Computed values

Calculations on the gas-phase reaction CH3CH2OH + SiCl(OSiH3)3 → HCl + Si(OSiH3)3(OCH2CH3) (second reactant: a molecular model of a chloride; surface modeled: silica) with r²SCAN-D4//ωB97X-D3(BJ) (remark: not checked against measurements) yield a ΔH‡(298 K) relative to separated reactants on the singlet surface of 40.4 kJ/mol.

Calculations on CH2CHCHC on Pt(111) with rev-vdW-DF2 (remark: this method missed its lab check) yield a ΔE_form (ref. CH4(g) and H2(g)) of 3.42 eV.

With r²SCAN, we obtain for substitutional Mg on the Cu site at the maximum of the generalized stacking fault energy (GSFE) curve for 1/6[11-2] slip on the (111) plane in Cu (Fm-3m) a Q_Bader(Mg), site nearest the fault plane of 1.59 e, a dNN(Mg), site closest to fault plane of 2.532 angstrom, a Q_Bader(Mg), far from the fault of 1.59 e, a dNN(Mg) far from the fault of 2.574 angstrom and a relaxation volume at a bulk-like site far from the fault plane of 5.4 Å3.

Calculations on the reaction BuSH → SBu* + H* (by S-H scission, on the surface's metal atoms; BuSH = butanethiol) on 0.50 ML O/Mo(110) in the (2×1) phase (3-fold hollow sites) (supercell area of 1.12 nm²) with rev-vdW-DF2//r²SCAN+rVV10 (remark: not checked against measurements) yield a reaction energy from the separated reactants to the adsorbed products, with the surface annealed of -2.28 eV.

With harmonic transition-state theory on optB88-vdW//rev-vdW-DF2, we obtain for the fragmentation of adsorbed W(CO)2 into W(CO) and CO adspecies on Si-terminated t-WSi2(112) (remark: the same calculation in rev-vdW-DF2 missed its lab check on barriers) a 200 °C forward rate constant, log10(k/s⁻¹) of -2.5, a 300 °C forward rate constant, log10(k/s⁻¹) of 0.0, a 400 °C forward rate constant, log10(k/s⁻¹) of 1.8 and a log10 of the reverse rate coefficient in s⁻¹ per surface site at 300 °C, for unit coverages of the reacting species of 11.9.

Calculations on the aqueous cleavage of the Ge-Ge bond of Ge(SiH3)2(OH)-GeH3 (a cluster model of SiGe) by HF2⁻ (3 further explicit waters, etchant at 1 mol/L, direct path with no adduct) with PBE0-D3(BJ)/SMD//B3LYP-D4 (remark: this method missed its lab check; ωB97M-V's barriers for Ge and SiGe are far above those from measured etch rates) yield a Gibbs free energy of activation ΔG‡ at 25 °C for the greatest climb from the reactants or any previously reached minimum of 143.1 kJ/mol and a log10 k (Eyring, per bond, k in s⁻¹, 25 °C, 1 M etchant) of -12.3.

Calculations on a vacancy of O at the 180° domain wall on (100) in polar orthorhombic (Pca21) HfO2 (with the tetragonal pattern reversed and the polar layers in register, charge +2, defect at (0.25, 0.75, 0.25) of the non-polar parent's cell, 3-fold O site, one defect per 51 Å² of wall) with HSE06 on r²SCAN+rVV10 geometries (remark: not checked against measurements; uncorrected for its images' field, which can attract the wall) yield an unsigned energy difference of the defect between the two domains of 0.002 eV.

Calculations on Ag(Zn) in Ga1 In1 O4 Zn1 (R3m) with DD-RSH-CAM yield a closest silver–oxygen distance, charge state +1 of 2.08 angstrom, an Ag displacement from the ideal lattice site, charge state +1 of 0.15 angstrom, a closest silver–oxygen distance, charge state 0 of 2.08 angstrom, an Ag displacement from the ideal lattice site, charge state 0 of 0.08 angstrom, a closest silver–oxygen distance, charge state -1 of 2.17 angstrom and an Ag displacement from the ideal lattice site, charge state -1 of 0.15 angstrom.

With ωB97M-V//PBE0-D3(BJ), we obtain for the gas-phase reaction Sn(CH2tBu)Cl3 → SnCl3 + CH2tBu a bond dissociation enthalpy, ΔH_298 of 283.1 kJ/mol, a ΔG_rxn at 298 K and 1 bar of 225 kJ/mol, a ΔG_rxn at 500 K and 1 bar of 183 kJ/mol and a ΔG_rxn at 700 K and 1 bar of 141 kJ/mol.

With RPBE//rev-vdW-DF2, we obtain for CH2CHCH2 adsorbed on Ir(111) precovered with 3.7 CH3C per nm² (1.61 nm² cell) (remark: the same calculation in rev-vdW-DF2 missed its lab check on clean surfaces) a ΔE_form (ref. CH4(g) and H2(g)) of 3.33 eV.

With rev-vdW-DF2, we obtain for the CH3/C54-TiSi2(131) adlayer (Si/Ti-terminated substrate, axes a < b < c) (A = 1.11 nm²) (remark: not checked against measurements; the surface itself rearranges) a coverage-averaged adsorption energy at 10.0/nm², per adsorbate, negative when stable of -1.94 eV and a coverage-averaged adsorption energy at 10.9/nm², per adsorbate, negative when stable of -1.79 eV.

With LAK on r²SCAN geometries, we obtain for a Ga atom (bonded to 4 O; 2.43 Å from the defect) at interstitial H (charge -1; as a hydroxyl; nearest metals Ga at 2.4 Å, Zn at 2.5 Å, Ga at 2.8 Å, Ga at 2.9 Å and In at 3.0 Å) in In-Ga-Zn oxide (amorphous, 4:2:3 metal atomic ratio) (remark: such values missed their lab check; a learned potential made the glass; it may ionize in a larger cell; metals trap two of the electrons, and in HSE06 such forms are almost never as stable as charge +1; includes a lasting rearrangement of the glass) a ⁷¹Ga C_Q of 9.5 MHz.